{"formula": "4H-carborundum", "sg": "P6_3mc", "case": "-1% isotropic strain within the (11-20) plane", "xc": "r2SCAN", "lowest zone-centre optic mode frequency (negative when imaginary) [cm-1]": 199.4, "lattice thermal conductivity (κ_xx + κ_yy + κ_zz)/3 at 300 K [W/m·K]": 455.4, "basal-plane (⊥ c) lattice thermal conductivity at T = 300 K [W/m·K]": 487.0, "c-axis component of the lattice thermal conductivity tensor at 300 K [W/m·K]": 392.3, "lattice thermal conductivity (κ_xx + κ_yy + κ_zz)/3 at 300 K with one isotope per element [W/m·K]": 517.5, "experiment": "SiC (4H, P63mc): thermal conductivity = 4.8 W/(cm K) (single crystal, 5e+15 carriers per cm³, in the basal plane, 298 K, n-type, steady-state temperature difference); unstrained SiC (4H, P63mc): thermal conductivity = 490 W/(m K) (298 K, high purity), thermal conductivity = 345 W/(m K) (single crystal, along c, 300 K, semi-insulating)"}